Q: What does GW (G0W0@r2SCAN) give for CsF6Fe (space group R-3m)?
A: The calculated band gap is 5.66 eV.